DFT results

At the r²SCAN level, a Ga atom (bonded to 4 O; 2.79 Å from the defect) at interstitial H (charge +1; as a hydroxyl; nearest metals Ga at 2.3 Å, Zn at 2.5 Å, In at 2.6 Å, Ga at 2.8 Å and Zn at 3.4 Å) in low-density amorphous InGaZnO4 (5.24 g/cm³) (remark: such values missed their lab check; a learned potential made the glass; includes a lasting rearrangement of the glass) shows a ⁷¹Ga QCC (C_Q) of -13.8 MHz and an asymmetry parameter of the nuclear quadrupole interaction of 0.73.